PET-MAD-S 1.6 (machine-learned potential) predicts that Nb2WSi6 (space group C222, no. 21) has a formation energy from the elements of -0.43 eV atom⁻¹.